| Crystal | Space group | Method | Volume [Å³/atom] |
|---|---|---|---|
| RhAu5 | C2/m | PET-OMat-S (machine-learned potential) | 17.3 |